{"compound": "wurtzite aluminium nitride", "system": "silicon-on-aluminum substitution neighboring a zinc-on-aluminum substitution, charge +1, spin 1/2, about C1 symmetry, nucleus: N with 3 Al at 1.90 to 1.91 Å and 1 Zn at 2.22 Å, with the most spin", "method": "PBEsol on HSE06 geometries", "isotropic ¹⁴N hyperfine coupling a [MHz]": 11.0, "axial ¹⁴N hyperfine coupling b (A∥ = a + 2b) [MHz]": 19.4, "quadrupole coupling eQVzz/h of ¹⁴N [MHz]": 3.74, "net spin on the atom (in its Voronoi cell) [electrons]": 0.410}
{"compound": "h-boron nitride", "system": "aluminum-on-boron substitution neighboring a silicon-on-boron substitution, at the measured lattice, charge 0, spin 1/2, about C1 symmetry, nucleus: N with 3 B at 1.44 to 1.45 Å, 3.12 Å from the atom with the most spin", "method": "HSE06", "isotropic ¹⁴N hyperfine coupling a [MHz]": 11.6, "axial ¹⁴N hyperfine coupling b (A∥ = a + 2b) [MHz]": 2.42, "quadrupole coupling eQVzz/h of ¹⁴N [MHz]": -0.11, "field-gradient asymmetry η": 0.02, "net spin on the atom (in its Voronoi cell) [electrons]": 0.058, "net s spin on the atom (in its PAW sphere) [electrons]": 0.004}